- sinoite (Si2N2O), C_N–C_N center, charge +2: DFT (r2SCAN) (remark: such values missed their lab check) N 1s XPS binding energy shift from the pristine host (initial-state approximation, one atom 3.4 Å away from the defect center) 0.91 eV, N 1s XPS binding energy shift from the pristine host (initial-state approximation, one atom 3.6 Å away from the defect center) 1.18 eV, mean initial-state N 1s binding energy shift of 2 atoms at 3.7 Å from the defect centre, relative to the pristine crystal 1.23 eV, N 1s XPS binding energy shift from the pristine host (initial-state approximation, one atom 4.0 Å away from the defect center) 1.62 eV, O 1s XPS binding energy shift from the pristine host (initial-state approximation, one atom 4.3 Å away from the defect center) 1.82 eV, N 1s XPS binding energy shift from the pristine host (initial-state approximation, one atom 6.1 Å away from the defect center) 2.48 eV